First-principles data

| crystal | space group | functional | remark | alloy formation enthalpy from the I4mm parent compounds Sr4Sb2O and Pb4Sb2O [meV atom⁻¹] |
|---|---|---|---|---|
| Pb2Sr2Sb2O | I4mm | TM | doubtful: the cell and its end members may not have kept one structure | -24.26 |